Simulation summary

- F2NbO4V (P1): r2SCAN+rVV10 energy above the lowest-energy combination of other phases 12 meV/atom
- InN6Ta3 (Pna21): r²SCAN mass per unit volume 9.91 g/cm3, energy above the lowest-energy combination of other phases 116 meV/atom, atomization energy per atom 6.42 eV atom⁻¹
- Bi3HfPbPt4Sc3 (P-43m): r²SCAN mass per unit volume 11.77 g/cm3, energy above the lowest-energy combination of other phases 23 meV/atom, atomization energy per atom 5.21 eV atom⁻¹, electronic DOS g(EF) 0.01 per eV per atom
- CoCrCuH4Ni (I-4m2): r²SCAN incompressibility 163 GPa
- Bi2O7Tc2 (I-42d): r²SCAN net magnetization 0.00 μB per atom
- CCl6Ho (P2/m): r2SCAN+rVV10 formation energy per atom -1.44 eV atom⁻¹
- GaVO3 (C2/m): r2SCAN+U (remark: the magnetic order is undecided) site magnetic moment (max.) 1.49 μB, magnetic polarization J 0.00 T, E(lowest non-FM order) − E(FM) -67.6 meV per magnetic atom
- Cd4Nb2O9 (P3c1): r²SCAN volume 12.8 Å3/atom
- Mg2MnN4W (P63/mmc): HSE site magnetic moment (max.) 2.71 μB, magnetic polarization J 0.00 T, E(lowest non-FM order) − E(FM) -10 meV per magnetic atom
- CoGaInO4 (R3m): r2SCAN+U spin-spiral energy gain over the lowest collinear state 3.0 meV per magnetic atom, spin-spiral twist rate q 360 ° per nm, real-space periodicity of the spiral magnetic order 10 Å, deviation from collinearity of the nearest mutually rotated spins in the spin spiral 60 °
- V2O5 (C2/c): r2SCAN+rVV10 formation energy per atom -2.46 eV atom⁻¹ [measured: V2O5 (Pmmn): formation enthalpy -373 kcal/mol, or -2.31 eV/atom (298 K)]
- AuCuSe5Ta2 (Pm): r2SCAN+rVV10 formation energy per atom -0.66 eV atom⁻¹
- FePtCr2RhTe4 (P3m1): r²SCAN mass per unit volume 7.27 g/cm3, atomization energy per atom 3.74 eV atom⁻¹, electronic DOS g(EF) 0.146 per eV per atom
- Br2Xe (Cmce), treated as non-magnetic: r2SCAN+rVV10 mass per unit volume 4.50 g/cm3, atomization energy per atom 0.63 eV atom⁻¹
- RbCl4F5 (I4/m): HSE calculated bandgap 4.06 eV
- S4SiSr2 (P21): r2SCANh volume 24.7 Å3/atom